First-principles data

compound, space group, system, expt., theory, calculated bandgap energy [eV]
Hf5NbRu6, Immm, "(001) surface, 6.8 Å film", -, DFT-HSE06, 0.00
Sc3Ru2Pt, P4/mmm, "(110) surface, 9.1 Å film", -, HSEsol, 0.00
(10-10)-oriented rhombohedral lithium indium diselenide surface, No. 166, 7.9 Å film, bulk LiInSe2 (Pna21): band gap 2.86 eV, DFT (LDA), 0.00
BaAgZn2, R-3m, "(11-20) surface, 6.7 Å film", -, DFT-HSE06, 0.00
tetragonal Ni5PdPtMn, No. 123, -, -, DFT-r2SCAN, 0.00
VPt3Zn2, P4/mmm, "(101) surface, 10.7 Å film", -, DFT (LDA), 0.00
(0001)-oriented rhombohedral Mo2Ta5 surface, No. 166, 6.5 Å film, -, DFT-HSE06, 0.00
YHOSe, P21/m, "(010) surface, 11.8 Å film", -, HISS, 3.79